Computed values

We ran HSE06 hybrid DFT on AlBGaP3 [P3m1] (+1.5% biaxial strain in the (0001) plane, other dimensions held) and found that its computed minimum vertical band gap is 1.792 eV. When FrKI2 [R-3m] is calculated with DFT (PBEsol), the computed E_gap is 3.6 eV.